We ran rVV10 on InSbS2 (Cm, #8) and found that its G_VRH is 14.49 GPa, its VRH-averaged elastic modulus E is 38.14 GPa and its Poisson's ratio (Voigt–Reuss–Hill average) is 0.316.
When Zn4Cd4S3Se5 (P3m1, #156) is calculated with PET-MAD-S 1.6 (machine-learned potential), the G_VRH is 20.44 GPa, the VRH-averaged elastic modulus E is 54.85 GPa, the elastic modulus C11 is 84.36 GPa, the elastic modulus C12 is 44.31 GPa, the elastic modulus C13 is 38.96 GPa and the elastic modulus C33 is 109.2 GPa.
We ran DFT-PBEsol on PtCs2Cl2Br2 (Pmm2, #25) and found that its G_VRH is 6.18 GPa, its VRH-averaged elastic modulus E is 15.47 GPa, its Poisson's ratio (Voigt–Reuss–Hill average) is 0.253, its polycrystalline longitudinal sound velocity is 2.081 km/s, its vt (polycrystal) is 1.197 km/s and its Debye temperature (elastic) is 117.7 K.
We ran PET-OMat-S (machine-learned potential) on WNb4Ge3 (I4/mcm, #140) and found that its G_VRH is 94.90 GPa, its VRH-averaged elastic modulus E is 243.2 GPa, its elastic modulus C11 is 346.3 GPa, its elastic modulus C12 is 124.0 GPa, its elastic modulus C13 is 104.8 GPa and its elastic modulus C33 is 311.8 GPa.
When Ag2AuSiSe4 (I-42m, #121) is calculated with PET-MAD-S 1.6 (machine-learned potential), the G_VRH is 11.33 GPa, the VRH-averaged elastic modulus E is 31.75 GPa, the elastic modulus C11 is 60.61 GPa, the elastic modulus C12 is 49.37 GPa, the elastic modulus C13 is 49.35 GPa and the elastic modulus C33 is 65.64 GPa.
When V2OH4 (C2/m, #12) is calculated with DFT-PBEsol, the G_VRH is 80.13 GPa, the VRH-averaged elastic modulus E is 204.8 GPa, the max. Γ phonon freq. (computed cell) is 1492 cm-1, the Poisson's ratio (Voigt–Reuss–Hill average) is 0.278, the polycrystalline longitudinal sound velocity is 7.850 km/s and the vt (polycrystal) is 4.351 km/s.
When CdZn2BeSeTe3 (Cm, #8) is calculated with PET-OMAD-S (machine-learned potential), the G_VRH is 22.25 GPa, the VRH-averaged elastic modulus E is 58.16 GPa, the max. Γ phonon freq. (computed cell) is 440.3 cm-1, the mixing enthalpy with respect to Cm BeZn3SeTe3 and Cm BeCd3SeTe3 is 9.992 meV/atom, the Poisson's ratio (Voigt–Reuss–Hill average) is 0.307 and the polycrystalline longitudinal sound velocity is 3.775 km/s.
When Ti6Ni3AgAl2 (I4mm) is calculated with MACE-MPA-0 (machine-learned potential), the G_VRH is 41.48 GPa, the VRH-averaged elastic modulus E is 112.3 GPa, the max. Γ phonon freq. (computed cell) is 311.1 cm-1, the mixing enthalpy with respect to P4/mmm Ti3Ni2Al and P4/mmm Ti3Ag2Al is 29.27 meV/atom, the Poisson's ratio (Voigt–Reuss–Hill average) is 0.354 and the polycrystalline longitudinal sound velocity is 5.637 km/s.
When Hf3Sc2YN6 (C2/m, #12) is calculated with PET-MAD-S 1.6 (machine-learned potential), the G_VRH is 158.8 GPa, the VRH-averaged elastic modulus E is 383.6 GPa, the Poisson's ratio (Voigt–Reuss–Hill average) is 0.208, the polycrystalline longitudinal sound velocity is 6.843 km/s, the vt (polycrystal) is 4.156 km/s and the Debye temperature (elastic) is 596.9 K.
We ran PET-MAD-S 1.6 (machine-learned potential) on ordered MgS0.5Te0.5 (P3m1, #156) and found that its G_VRH is 18.19 GPa, its VRH-averaged elastic modulus E is 48.02 GPa, its elastic modulus C11 is 70.70 GPa, its elastic modulus C12 is 33.02 GPa, its elastic modulus C13 is 29.67 GPa and its elastic modulus C33 is 74.23 GPa.
When Hf2ZrMo3N6 (P-62m) is calculated with PET-OMat-S (machine-learned potential), the G_VRH is 174.9 GPa, the VRH-averaged elastic modulus E is 438.0 GPa, the elastic modulus C11 is 514.9 GPa, the elastic modulus C12 is 159.2 GPa, the elastic modulus C13 is 179.7 GPa and the elastic modulus C33 is 589.4 GPa.
We ran EAM (force field) on Ni5Pd2Co2 (C2/m, #12) and found that its G_VRH is 58.84 GPa, its VRH-averaged elastic modulus E is 157.3 GPa, its Poisson's ratio (Voigt–Reuss–Hill average) is 0.336, its polycrystalline longitudinal sound velocity is 4.980 km/s, its vt (polycrystal) is 2.472 km/s and its Debye temperature (elastic) is 361.2 K.
We ran MACE-MPA-0 (machine-learned potential) on HgAu4Hf (C2/m, #12) (remark: doubtful: it relaxed to a cell whose proportions differ from the given one's by over 8%) and found that its G_VRH is 25.37 GPa, its VRH-averaged elastic modulus E is 70.07 GPa, its Poisson's ratio (Voigt–Reuss–Hill average) is 0.381, its polycrystalline longitudinal sound velocity is 2.822 km/s, its vt (polycrystal) is 1.237 km/s and its Debye temperature (elastic) is 154.5 K.
We ran DFT-PBEsol on BiIn2AgTe2 (I-4m2, #119) and found that its G_VRH is 14.17 GPa, its VRH-averaged elastic modulus E is 38.11 GPa, its elastic modulus C11 is 63.67 GPa, its elastic modulus C12 is 24.74 GPa, its elastic modulus C13 is 35.03 GPa and its elastic modulus C33 is 52.11 GPa.
When Re5Ta2 (C2/m, #12) is calculated with PET-OMAD-S (machine-learned potential), the G_VRH is 100.9 GPa, the VRH-averaged elastic modulus E is 272.9 GPa, the max. Γ phonon freq. (computed cell) is 204.8 cm-1, the Poisson's ratio (Voigt–Reuss–Hill average) is 0.352, the polycrystalline longitudinal sound velocity is 4.710 km/s and the vt (polycrystal) is 2.249 km/s.
When GaAlInP2As (C2, #5) is calculated with DFT-HSE06, the G_VRH is 43.48 GPa, the VRH-averaged elastic modulus E is 109.8 GPa, the mixing enthalpy with respect to Imm2 InAl2P2As and Imm2 InGa2P2As is 1.499 meV/atom, the Poisson's ratio (Voigt–Reuss–Hill average) is 0.263, the Vickers hardness (empirical model) is 6.565 GPa and the polycrystalline longitudinal sound velocity is 5.666 km/s.
We ran MACE-MPA-0 (machine-learned potential) on PdK2Se2 (Cmc21, #36) and found that its G_VRH is 9.36 GPa, its VRH-averaged elastic modulus E is 24.96 GPa, its Poisson's ratio (Voigt–Reuss–Hill average) is 0.334, its polycrystalline longitudinal sound velocity is 3.090 km/s, its vt (polycrystal) is 1.543 km/s and its Debye temperature (elastic) is 167.9 K.
When Pt2V5Ti (P-4m2, #115) is calculated with MACE-MPA-0 (machine-learned potential), the G_VRH is 82.31 GPa, the VRH-averaged elastic modulus E is 214.5 GPa, the max. Γ phonon freq. (computed cell) is 272.1 cm-1, the mixing enthalpy with respect to Pm-3n Ti3Pt and Pm-3n V3Pt is 1.368 meV/atom, the Poisson's ratio (Voigt–Reuss–Hill average) is 0.303 and the polycrystalline longitudinal sound velocity is 5.378 km/s.
When Ag4Pt3Cu2 (Imm2, #44) is calculated with EAM (force field), the G_VRH is 52.98 GPa, the VRH-averaged elastic modulus E is 143.0 GPa, the max. Γ phonon freq. (computed cell) is 193.6 cm-1, the mixing enthalpy with respect to I4/mmm Pt5Ag4 and I4/mmm Cu5Ag4 is -14.82 meV/atom, the Poisson's ratio (Voigt–Reuss–Hill average) is 0.349 and the polycrystalline longitudinal sound velocity is 4.003 km/s.
We ran MACE-MPA-0 (machine-learned potential) on Ti2Pt2Pd (P4/mbm) and found that its G_VRH is 47.57 GPa, its VRH-averaged elastic modulus E is 130.2 GPa, its elastic modulus C11 is 201.4 GPa, its elastic modulus C12 is 163.6 GPa, its elastic modulus C13 is 131.6 GPa and its elastic modulus C33 is 231.8 GPa.
When Al4PtRu (R-3m, #166) is calculated with PET-OMAD-S (machine-learned potential), the G_VRH is 47.31 GPa, the VRH-averaged elastic modulus E is 125.8 GPa, the elastic modulus C11 is 185.1 GPa, the elastic modulus C12 is 93.93 GPa, the elastic modulus C13 is 91.63 GPa and the elastic modulus C33 is 186.4 GPa.
We ran PET-OMat-S (machine-learned potential) on NiCo2Ru2Si10 (C2/m, #12) and found that its G_VRH is 51.92 GPa, its VRH-averaged elastic modulus E is 140.2 GPa, its Poisson's ratio (Voigt–Reuss–Hill average) is 0.350, its polycrystalline longitudinal sound velocity is 6.514 km/s, its vt (polycrystal) is 3.126 km/s and its Debye temperature (elastic) is 436.9 K.
When Ga5AlAg2Ca2 (Amm2, #38) is calculated with PET-MAD-S 1.6 (machine-learned potential), the G_VRH is 24.35 GPa, the VRH-averaged elastic modulus E is 64.34 GPa, the max. Γ phonon freq. (computed cell) is 331.9 cm-1, the mixing enthalpy with respect to I4mm CaAgGa3 and I4mm CaAgAl3 is 19.39 meV/atom, the Poisson's ratio (Voigt–Reuss–Hill average) is 0.321 and the polycrystalline longitudinal sound velocity is 4.097 km/s.
When Ta2BP (P63/mmc, #194) is calculated with PET-OMAD-S (machine-learned potential), the G_VRH is 138.9 GPa, the VRH-averaged elastic modulus E is 343.1 GPa, the elastic modulus C11 is 341.1 GPa, the elastic modulus C12 is 122.3 GPa, the elastic modulus C13 is 156.5 GPa and the elastic modulus C33 is 405.7 GPa.
When Zn3MgCd2S6 (Pm, #6) is calculated with PET-OMAD-S (machine-learned potential), the G_VRH is 22.32 GPa, the VRH-averaged elastic modulus E is 60.13 GPa, the max. Γ phonon freq. (computed cell) is 360.7 cm-1, the mixing enthalpy with respect to R3m CdZn2S3 and R3m CdMg2S3 is 4.361 meV/atom, the Poisson's ratio (Voigt–Reuss–Hill average) is 0.347 and the polycrystalline longitudinal sound velocity is 4.826 km/s.
We ran PET-OMat-S (machine-learned potential) on Y3PS2 (P-3m1, #164) and found that its G_VRH is 47.67 GPa, its VRH-averaged elastic modulus E is 121.1 GPa, its elastic modulus C11 is 149.7 GPa, its elastic modulus C12 is 47.35 GPa, its elastic modulus C13 is 67.35 GPa and its elastic modulus C33 is 125.7 GPa.
We ran MACE-MPA-0 (machine-learned potential) on InCa3O (Pm-3m, #221) and found that its G_VRH is 27.07 GPa, its VRH-averaged elastic modulus E is 68.72 GPa, its elastic modulus C11 is 64.85 GPa, its elastic modulus C12 is 42.09 GPa, its elastic modulus C44 is 47.73 GPa and its Poisson's ratio (Voigt–Reuss–Hill average) is 0.269.
When Rb2MgI4 (I4/mmm) is calculated with PET-OMAD-S (machine-learned potential), the G_VRH is 5.20 GPa, the VRH-averaged elastic modulus E is 13.80 GPa, the elastic modulus C11 is 26.13 GPa, the elastic modulus C12 is 4.13 GPa, the elastic modulus C13 is 8.39 GPa and the elastic modulus C33 is 26.41 GPa.
When Co3MoNb3 (P6mm, #183) is calculated with PET-OMat-S (machine-learned potential), the G_VRH is 98.69 GPa, the VRH-averaged elastic modulus E is 253.1 GPa, the max. Γ phonon freq. (computed cell) is 342.0 cm-1, the mixing enthalpy with respect to P6/mmm Mo4Co3 and P6/mmm Nb4Co3 is -17.00 meV/atom, the Poisson's ratio (Voigt–Reuss–Hill average) is 0.282 and the polycrystalline longitudinal sound velocity is 5.981 km/s.
When CdLiRbSe2 (I-4m2, #119) is calculated with DFT-PBEsol, the G_VRH is 13.24 GPa, the VRH-averaged elastic modulus E is 33.63 GPa, the elastic modulus C11 is 57.31 GPa, the elastic modulus C12 is 9.03 GPa, the elastic modulus C13 is 12.75 GPa and the elastic modulus C33 is 38.09 GPa.
When Lu4Sc2IrO12 (P1) is calculated with MACE-MPA-0+D3(BJ) (machine-learned potential), the G_VRH is 66.35 GPa, the VRH-averaged elastic modulus E is 174.8 GPa, the max. Γ phonon freq. (computed cell) is 660.1 cm-1, the mixing enthalpy with respect to R-3 Sc6IrO12 and R-3 Lu6IrO12 is 5.260 meV/atom, the Poisson's ratio (Voigt–Reuss–Hill average) is 0.317 and the polycrystalline longitudinal sound velocity is 5.429 km/s.
When ordered Al0.25In0.75N (Pm-3m, #221) is calculated with DFT-PBEsol, the G_VRH is 117.7 GPa, the VRH-averaged elastic modulus E is 293.5 GPa, the Poisson's ratio (Voigt–Reuss–Hill average) is 0.247, the polycrystalline longitudinal sound velocity is 6.797 km/s, the vt (polycrystal) is 3.938 km/s and the Debye temperature (elastic) is 573.2 K.